DFT results

r²SCAN predicts that cleavage on the (10-10) plane of Hf (P6₃/mmc, no. 194) (remark: this method missed its lab check; r2SCAN probably overstates the clean faces' magnetism; leaves out plastic flow and lattice trapping) has an ideal brittle (Griffith) fracture toughness under mode I loading of 0.84 MPa m^0.5.

rev-vdW-DF2 predicts that SiH₂Cl₂* → SiHCl₂* + H* over Si-terminated CoSi₂(111) in the presence of 0.7 iPr-DAD per nm² (1.49 nm² cell, iPr-dad: 1,4-diisopropyl-1,4-diazabutadiene) (remark: the saddle is mainly another motion than the bond's breaking) has a dTS(Si-H), breaking bond of 1.53 Å, a TS imaginary mode frequency with a frozen slab (absolute value) of 61 cm-1, a net adsorbate charge at the transition state from Bader analysis of -0.08 e and a ZPE difference between transition state and initial state of -0.04 eV.

r2SCAN+rVV10 gives the band of the O-H stretch of hydrogen-bonded OH bonded to two Al and Hf (one mode per cell) at the reacting site after the step O-H* + O-Hf(OH)3* → (O)2Hf(OH)2* + H2O (earlier: HfCl4 binds at O-H and loses Cl as HCl, then H2O replaces the grafted group's Cl with OH, releasing HCl (three times)) on hydroxylated α-Al2O3(0001), with 15.3 bridging OH per nm² (1.4 nm² cell) (remark: such values missed their lab check in r2SCAN+rVV10; the product may have lower forms; rough for a hydrogen-bonded group) an anharmonic frequency (Morse estimate) of 3262 cm-1.

LAK on r2SCAN geometries gives an In atom (bonded to 7 O; to 6 O without the defect; 3.10 Å from the defect) at an O vacancy holding two H (charge +2; as one H on metal and a hydroxyl; the missing O was bonded to 1 In and 3 Zn; nearest metals Zn at 1.9 Å, Zn at 2.0 Å, In at 2.2 Å, Zn at 2.2 Å and Zn at 2.8 Å) in a-InZnO (In:Zn = 1:2) (remark: such values missed their lab check, which had only other elements; a learned potential made the glass) an indium-115 quadrupolar coupling C_Q of -179 MHz.

LAK on r2SCAN geometries gives an O atom (bonded to 2 Ga and 1 Zn; 3.68 Å from the defect) at interstitial H (charge -1; as a hydroxyl; nearest metals Zn at 2.4 Å, Ga at 2.6 Å, Zn at 2.6 Å, Ga at 2.6 Å and Zn at 3.0 Å) in amorphous Ga-Zn oxide (Ga:Zn = 1:2) (remark: such values missed their lab check; a learned potential made the glass; metals trap two of the electrons, and in HSE06 such forms are almost never as stable as charge +1) an oxygen-17 quadrupolar coupling C_Q of -3.66 MHz.

HSE06//r2SCAN+rVV10 predicts that the removal of one surface atom as CuBr(g) on initially bare Cu2O(111), after adsorbing 4.8 HBr per nm² (1.24 nm² cell) (remark: not checked against measurements; a rebuilt layer, which a real surface needn't reach; an upper bound) has a removal energy at the easiest site found, with any ligands taken from the surface of 2.11 eV.

r²SCAN gives an In atom (bonded to 5 O; to 6 O without the defect; 3.66 Å from the defect) at an O vacancy (charge 0; the missing O was bonded to 3 In and 1 Zn; nearest metals In at 1.6 Å, Zn at 1.8 Å, In at 2.0 Å, In at 2.9 Å and In at 3.7 Å) in a-InZnO (In:Zn = 2:1) (remark: not checked against measurements; a learned potential made the glass; includes a lasting rearrangement of the glass; with the core hole its sign may differ) a ΔEB(In 1s, initial state) with respect to the pristine-film In average of 0.10 eV and an In 1s binding energy shift in the initial-state approximation, relative to the same atom without the defect of -0.08 eV.

HSE06 ΔSCF on r2SCAN geometries predicts that an O atom (neighbours Ga at 1.87 Å (which has 4 O), Ga at 1.96 Å (5 O), Ga at 2.00 Å (4 O), Ga at 2.25 Å (5 O); 2.92 Å from the defect) at an O vacancy (charge +2; the missing O was bonded to 3 Ga; nearest metals Ga at 2.3 Å, Ga at 2.3 Å, Ga at 2.9 Å, Ga at 3.0 Å and Zn at 3.3 Å) in a-GaZnO (Ga:Zn = 5:1) (remark: not checked against measurements; a learned potential made the glass; includes a lasting rearrangement of the glass; without the cell's charged background, about 0.2 eV higher per unit of positive charge) has an O 1s BE shift vs. mean O BE of the defect-free film of 0.83 eV.

RPBE//r2SCAN+rVV10 gives the removal of one surface atom as SiCl(g) on Si(111)-(2×2) with adatoms and rest atoms, originally bare, with an adsorbed HCl density of 0.7 nm⁻² (1.53 nm² cell) (remark: not checked against measurements; a rebuilt layer, which a real surface needn't reach; an upper bound) a removal energy at the easiest site found, with any ligands taken from the surface of 5.36 eV.

r²SCAN predicts that an O atom (bonded to 1 Ga and 2 Zn; 3.97 Å from the defect) at interstitial H (charge +1; as a hydroxyl; nearest metals Ga at 2.3 Å, Ga at 2.4 Å, Ga at 2.6 Å, Zn at 2.6 Å and Zn at 3.0 Å) in a-GaZnO (Ga:Zn = 2:1) (remark: such values missed their lab check; a learned potential made the glass) has an oxygen-17 quadrupolar coupling C_Q of 5.02 MHz and a ηQ of 0.20.

r²SCAN gives H migration along the hcp Ru (112̄1)[11̄00] symmetric tilt GB (remark: this method missed its lab check) an excess energy of H on a substitutional site over the most favorable H configuration there of 1.46 eV and an E(H_i) − E(most stable H state there) of 0.00 eV.

PBEsol ΔSCF on r2SCAN+rVV10 geometries gives an O atom (in C6H17HfN2O; bonded to H and Hf, and to Zr of the surface) of the adsorbed product of the step O-Hf(NEtMe)3* + H2O → O-Hf(NEtMe)2(OH)* + HNEtMe (earlier: Hf(NEtMe)4 binds at O-H and loses NEtMe as HNEtMe) on surface-hydroxylated m-ZrO₂(1̄11) (4.5 OH_br/nm²) (coverage 0.75 per nm²) (remark: not checked against measurements; the product may have lower forms) an O 1s BE shift from O with 2 bonded H neighbors in H₂O vapor of -3.12 eV.

PW6B95-D3(BJ)//ωB97X-D3(BJ) predicts that the product complex of the gas-phase protolysis Ta(CH3O)5 + HI → Ta(CH3O)4I + CH3OH (singlet) (remark: not checked against measurements) has an enthalpy relative to the separated reactants at 298 K of -95.4 kJ/mol.

r2SCAN on HSE06 geometries gives vanadium substituting for silicon paired with interstitial hydrogen in 4H-SiC (4H polytype, charge -1, spin 1/2, on the hexagonal site of Si, about Cs symmetry, nucleus: Si with 4 C at 1.87 to 1.92 Å and 1 H at 1.92 Å, 2.98 Å from the atom with the most spin, mean of 2 alike) (remark: the isotropic part lacks core polarization) a ²⁹Si isotropic hyperfine coupling constant of -29.7 MHz and a ²⁹Si dipolar hyperfine coupling T (A∥ = a_iso + 2T) of -1.48 MHz.

collision-limit rate theory on ωB97M-V//ωB97X-D3(BJ) predicts that gas-phase ligand exchange between GaH₂(C₂H₅) and AlH₃ to form GaH₃ and AlH₂(C₂H₅) (remark: not checked against measurements; no saddle was found, and the real rate may be far lower; the pair may be trapped as a complex) has a log10 P_rxn per collision (upper limit, 300 °C, high-P limit) of -0.1 and a log10 P_rxn per collision (upper limit, 400 °C, high-P limit) of -0.1.

HSE gives an oxygen-site vacancy paired with an oxygen-site vacancy in zircon-type ZrSiO₄ (charge +1, spin 1/2, about C2v symmetry, nucleus: Zr with 7 O at 2.05 to 2.25 Å, 3.7 Å from the atom with the most spin, mean of 2 alike) (remark: not checked against measurements) a ⁹¹Zr nuclear quadrupole coupling constant (NQCC) of -50.5 MHz and a quadrupolar asymmetry parameter ηQ of 0.23.

HSE06 ΔSCF on HSE06+D3(BJ) geometries predicts that a Mo atom (bonded to 5 S at 2.37 to 2.39 Å; 2.4 Å from the defect's centre; 2.9 Å into the monolayer MoS2 from the other interface) at an S vacancy (charge -2; spin moment 2 μB; 1.6 Å into the monolayer MoS2 from the interface) in a stack of amorphous Al2O3 on monolayer MoS2 (remark: atoms' shifts narrowly missed their lab check; one small model of the interface; the mean of any spin-split line) has a Mo 3d CLS vs. the same atom with the defect absent of -1.67 eV.

DD-PBE0 on HSE06 geometries gives aluminum substituting for indium paired with nitrogen substituting for oxygen in bixbyite In₂O₃ (Ia3̄, no. 206) (charge +2, spin 1/2, on the In site with 6 O at a mean 2.19 Å, about C1 symmetry, nucleus: In with 5 O at 2.16 to 2.19 Å and 1 N at 2.53 Å, 2.53 Å from the atom with the most spin) (remark: the isotropic part lacks core polarization) an A_iso(¹¹⁵In) of -73.3 MHz and a ¹¹⁵In dipolar hyperfine coupling T (A∥ = A_iso + 2T) of -1.90 MHz.

r²SCAN gives an O atom (bonded to 1 In and 2 Ga; 2.70 Å from the defect) at interstitial H (charge -1; as H on metal; nearest metals Ga at 1.8 Å, In at 1.9 Å, In at 3.0 Å, In at 3.6 Å and In at 3.7 Å) in a-InGaO (In:Ga = 1:1) (remark: such values missed their lab check; a learned potential made the glass; usually not the lowest form at this charge; includes a lasting rearrangement of the glass) an oxygen-17 quadrupolar coupling C_Q of -5.95 MHz and a ηQ of 0.87.

GGA-PBEsol gives the band of the umbrella of CH3 bonded to N (2 modes per cell) at the reacting site after the step Ge-H* + SiMe3(NMe2) → Ge-NMe2* + SiHMe3 on 2×1-reconstructed (100) face of germanium with one hydrogen atom chemisorbed on every dimer atom (1.3 nm² cell) (remark: not checked against measurements; the product may have lower forms) an infrared intensity per cell for polarization perpendicular to the surface of 2.3 km/mol.

r²SCAN predicts that an O atom (bonded to 3 Ga; 3.96 Å from the defect) at an O vacancy holding one H (charge +1; as H on metal; the missing O was bonded to 3 Ga; nearest metals Ga at 1.9 Å, Ga at 1.9 Å, Ga at 2.2 Å, Ga at 3.2 Å and Ga at 3.4 Å) in amorphous Ga2O3 (remark: such values missed their lab check; a learned potential made the glass) has an oxygen-17 quadrupolar coupling C_Q of 5.56 MHz and a ηQ of 0.80.

rev-vdW-DF2 predicts that Al(CH₃)₂ adsorbed on C-precovered (8.6 nm⁻²) Al-terminated Al₃Ta(110) (1.4 nm² cell) (remark: the surface itself rearranges; the layer rearranges into a higher form than its reference, and a lower one may exist; the layer has a lower arrangement that the search missed; may include a further rebuilding of the surface) has a change in work function due to adsorption of -0.02 eV and a highest harmonic wavenumber of the adsorbate of 3010 cm-1.

optB88-vdW//rev-vdW-DF2 predicts that the elementary step HCOOH* ⟶ COOH* + H* on an Ir(211) surface precovered with hexafluoroacetylacetonate at 1.6 nm⁻² (1.82 nm² cell, hfac: hexafluoroacetylacetonate) (remark: not checked against measurements) has a reaction energy E_rxn, non-interacting separate adsorbates of -0.76 eV.

HSE06 on r2SCAN geometries gives an O atom (bonded to 2 In and 1 Ga; 3.37 Å from the defect) at an O vacancy with one H 2.6 Å away (charge -1; as H on metal; the missing O was bonded to 2 In and 1 Ga; the metals nearest to the vacant site are In at 1.4 Å, In at 1.9 Å, Ga at 2.2 Å, In at 3.4 Å and In at 3.4 Å) in a-InGaO (In:Ga = 2:1) (remark: such values missed their lab check; a learned potential made the glass; metals trap two of the electrons, and in HSE06 such forms are almost never as stable as charge +1) an oxygen-17 quadrupolar coupling C_Q of 5.90 MHz.